Simulation summary

cubic TaN | revPBE | average Fermi velocity 9.880 10⁵ m/s
CuAl2 in #139, under 3 GPa pressure | EAM (force field) (remark: without LO-TO splitting) | highest Γ-point phonon frequency 329 1/cm
Sn2VS5Se in #156, uniaxial strain ∥ [1-100]: -0.8% | LDA | mean density of states in a window of roughly ±0.2 eV centred on EF 0.251 states/eV per atom | degree of spin polarisation around EF 89.10 % | maximum site-projected spin moment 1.147 μ_B
fluorite-type In2Au | PBE | enthalpy of formation -0.24 eV atom⁻¹; vs observed: formation enthalpy -18 kcal/mol (298.15 K)
CuNi2Ru2 in #12, (100)-plane biaxial strain: -2.4% | MACE-MPA-0 (machine-learned potential) | strain energy 15.49 meV/atom | mean in-plane stress σ∥ (positive = tensile) -8.444 GPa
MgCdZnO3 in P3m1, -2% biaxial strain in the (11-20) plane | LDA (remark: doubtful) | hole effective mass (harmonic mean over directions) 1.143 m₀
PCl3 in P63 | LDA | bulk modulus B 25 GPa
Mn2AsBr in P3m1, at 3 GPa | HSE06 | maximum site-projected spin moment 4.003 μ_B
NiPt7Ge2Si6 in #6, [100] axis strained by +1.6%, remaining dimensions unchanged | PBE | calculated Eg 0.00 eV
β-CuCl | B3PW91 | calculated Eg 2.10 eV; vs observed: CuCl (F-43m): band gap 3.5 eV (direct, approximate)
BiSbSTe2, sheet, +0.5% biaxial strain in its plane | HSE06 (remark: doubtful: the k-points may have missed a band edge, or a crossing of bands) | calculated Eg 1.16 eV
2H delafossite InCuO2 | SevenNet-0 (machine-learned potential) | shear modulus (VRH average) 28.18 GPa | Hill-averaged Young's modulus 78.73 GPa | elastic stiffness coefficient c11 162.7 GPa | elastic stiffness coefficient c12 85.98 GPa | elastic stiffness coefficient c13 100.5 GPa | elastic stiffness coefficient c33 296.3 GPa